First-principles data

formula; symmetry; system; method; result
MgCuO2; P4mm; on the lattice of MgSnO2; rev-vdW-DF2; "mean distance to the nearest neighbour 1.967 Å; mean distance from the Cu site to its 4 nearest neighbours 1.971 Å"
In₃PAs₂; Pmm2, orthorhombic; (001) in-plane biaxial strain of +2%, no out-of-plane cell relaxation; r²SCAN; "mean distance to the nearest neighbour 2.632 Å; shortest distance from P to its first shell of neighbours 2.603 Å; longest distance from P to its first shell of neighbours 2.617 Å"
Ta2Nb2TeSe7; -; sheet; GGA-PBEsol; "mean distance to the nearest neighbour 2.598 Å; height between the outermost atoms 3.587 Å; lattice constant a 6.906 Å; lattice constant b 11.96 Å; mean distance from the Te site to its 3 nearest neighbours 2.789 Å"
GaAlCu₂O₄; P-3m1, trigonal; (10-10) in-plane biaxial strain of -2.4%, no out-of-plane cell relaxation; GGA-PBE; "mean distance to the nearest neighbour 1.858 Å; shortest distance from Ga to its first shell of neighbours 1.962 Å; longest distance from Ga to its first shell of neighbours 1.981 Å"